{"formula": "orthorhombic barium digermanate", "sg": "#55", "xc": "r2SCAN with independent particles and HSE06's gap, where absorption reaches 1 per μm", "remark": "by direct transitions alone, 0.74 eV above the indirect gap", "photon energy at which the absorption coefficient reaches 1 μm⁻¹ [eV]": 3.70}
{"formula": "orthorhombic SrTi2O5", "sg": "#62", "case": "gap: own, wavelength: 589, thickness: 500", "xc": "r2SCAN with independent particles and r2SCANh's gap, where absorption reaches 1 per μm", "remark": "by direct transitions alone, 0.18 eV above the indirect gap", "photon energy at which the absorption coefficient reaches 1 μm⁻¹ [eV]": 4.55}